formula & space group & method & root-mean-square Fermi velocity [×10⁶ m/s] & logarithmic moment ωln of the Eliashberg function [meV] & α²F(ω)/ω-weighted RMS phonon energy [meV] & product λ⟨ω²⟩ of electron-phonon coupling strength and mean-square phonon energy [meV²] & λ-weighted median phonon energy [meV] & ħω_max [meV] \\
\hline
Rh6SnSb & Fm-3m & PBEsol + SOC & 0.28 & 16 & 18 & 140 & 17 & 30 \\
SrPd5 & P6/mmm & DFT-r2SCAN & 0.42 & 10 & 13 & 63 & 10 & 33 \\
YIrSi3 & I4mm & DFT-r2SCAN & 0.69 & 20 & 27 & 300 & 16 & 57 \\
Sr2PdAu3Al4 & P-4m2 & PBEsol + SOC & 0.55 & 9.3 & 16 & 130 & 8.4 & 36 \\
Pt5AgP & P4/mmm & PBEsol + SOC & 0.37 & 11 & 15 & 110 & 11 & 42 \\
Sc2Pt & Pnma & DFT-r2SCAN & 0.19 & 12 & 17 & 140 & 12 & 33 \\
W2CoB2 & Immm & DFT-r2SCAN & 0.39 & 29 & 40 & 540 & 23 & 86 \\
Au3TiTe4 & P-43m & PBEsol + SOC & 0.33 & 6.8 & 12 & 78 & 5.7 & 28 \\
Ta3C2 & R-3m & DFT-r2SCAN & 0.75 & 26 & 44 & 720 & 20 & 84 \\
Ta2Te3 & C2/m & DFT-r2SCAN & 0.29 & 9.0 & 12 & 66 & 9.0 & 27 \\
B2 YMg & - & DFT-r2SCAN & 0.39 & 14 & 18 & 120 & 12 & 28 \\
TbAu2Al2 & P4/nmm & DFT-r2SCAN & 0.75 & 11 & 17 & 130 & 9.3 & 44 \\